Simulation summary

Compound & Space group & System & Theory & Remark & Result \\
\hline
Ta$_2$TiSiC$_4$ & P3m1, #156 & - & DFT-HSE06 & - & density of states within about 0.2 eV of the Fermi level 0.398 states/eV per atom \\
NbAu2Co & P4/mmm & - & vdW-DF-cx & - & density of states within about 0.2 eV of the Fermi level 1.606 states/eV per atom; mean Fermi velocity 1.912 10⁵ m/s; spin polarisation near the Fermi level 21.45 %; largest spin moment on one atom 0.767 μB \\
Tl$_3$GaAlSb$_5$ & Imm2, #44 & - & DFT-r2SCAN & - & density of states within about 0.2 eV of the Fermi level 0.039 states/eV per atom \\
BaPdGa$_6$ & P4/mmm, #123 & (001) plane strained biaxially by +2%, remaining dimensions unchanged & DFT-PBEsol & doubtful & density of states within about 0.2 eV of the Fermi level 0.368 states/eV per atom \\
Al$_3$Y$_3$AgCuHg & P$\bar{6}$, #174 & - & r2SCAN-L & - & density of states within about 0.2 eV of the Fermi level 0.462 states/eV per atom \\
V$_2$PdCu & P4/mmm, #123 & sheared by +3% between the [001] and [110] axes & AM05 & - & density of states within about 0.2 eV of the Fermi level 0.988 states/eV per atom; mean Fermi velocity 3.116 10⁵ m/s; energy relative to the unstrained cell 4.539 meV/atom; shear stress 3.747 GPa \\
Si$_7$C & Pm, #6 & under 5 GPa & DFT-HSE06 & - & density of states within about 0.2 eV of the Fermi level 0.027 states/eV per atom \\
Cu$_2$PbS$_2$Te & Imm2, #44 & under 1.5 GPa & DFT-HSE06 & - & density of states within about 0.2 eV of the Fermi level 0.548 states/eV per atom \\
TaPd$_7$ & C2/m, #12 & - & DFT-PBEsol & - & density of states within about 0.2 eV of the Fermi level 0.660 states/eV per atom \\
ZrScGa$_4$ & P6/mmm, #191 & - & DFT-HSE06 & - & density of states within about 0.2 eV of the Fermi level 0.235 states/eV per atom \\
Zr$_2$PdCu & P4/mmm, #123 & - & DFT-HSE06 & - & density of states within about 0.2 eV of the Fermi level 0.639 states/eV per atom; mean Fermi velocity 4.465 10⁵ m/s \\
WCo$_4$Ti$_5$ & P4/mmm, #123 & - & DFT-r2SCAN & doubtful: the cells may be in different spin or electronic states, so their differences needn't come from the stated change & density of states within about 0.2 eV of the Fermi level 0.972 states/eV per atom \\
SnVS2Se2 & P-6m2 & - & DFT-HSE06 & - & density of states within about 0.2 eV of the Fermi level 0.312 states/eV per atom; spin polarisation near the Fermi level 30.88 %; largest spin moment on one atom 1.659 μB \\
V$_4$HfSiN$_2$ & P$\bar{6}$m2, #187 & - & r2SCAN+rVV10 & - & density of states within about 0.2 eV of the Fermi level 0.758 states/eV per atom \\
γ′-TiCo$_3$ & - & -3% isotropic strain within the (110) plane & DFT-r2SCAN & doubtful & density of states within about 0.2 eV of the Fermi level 0.820 states/eV per atom; mean Fermi velocity 2.858 10⁵ m/s; spin polarisation near the Fermi level -91.28 %; largest spin moment on one atom 1.327 μB; energy relative to the unstrained cell 27.04 meV/atom; mean in-plane stress, positive in tension -12.59 GPa \\
ZrInAl2 & P4/mmm & - & r2SCAN+rVV10 & - & density of states within about 0.2 eV of the Fermi level 0.487 states/eV per atom \\
HfTa$_2$Ge$_2$ & P4/mbm, #127 & -2% [110] uniaxial strain & r2SCAN+SOC & - & density of states within about 0.2 eV of the Fermi level 0.222 states/eV per atom \\
Ti$_3$MoSi$_2$ & Fmm2, #42 & - & DFT-PBEsol & - & density of states within about 0.2 eV of the Fermi level 0.762 states/eV per atom \\
YScSe & P4/nmm & +1.6% biaxial strain in the (001) plane & DFT-r2SCAN & - & density of states within about 0.2 eV of the Fermi level 0.782 states/eV per atom; energy relative to the unstrained cell 5.450 meV/atom; mean in-plane stress, positive in tension 2.495 GPa \\
Pt$_2$Ni$_3$Al$_5$ & P2/m, #10 & -2.4% [001] uniaxial strain & DFT-r2SCAN & - & density of states within about 0.2 eV of the Fermi level 0.336 states/eV per atom; energy relative to the unstrained cell 2.481 meV/atom; uniaxial stress, positive in tension -2.421 GPa \\
LaZr$_2$Pd$_2$ & I4/mmm, #139 & - & DFT-r2SCAN & - & density of states within about 0.2 eV of the Fermi level 0.735 states/eV per atom \\
WTaMoRu5 & Cm & - & DFT-r2SCAN & - & density of states within about 0.2 eV of the Fermi level 0.837 states/eV per atom \\
V$_9$Ir & C2/m, #12 & - & DFT-r2SCAN & - & density of states within about 0.2 eV of the Fermi level 1.141 states/eV per atom \\
CoTiAl$_6$ & P$\bar{6}$m2, #187 & cell parameters taken from CoCuAl$_6$ & DFT-PBEsol & - & density of states within about 0.2 eV of the Fermi level 0.425 states/eV per atom \\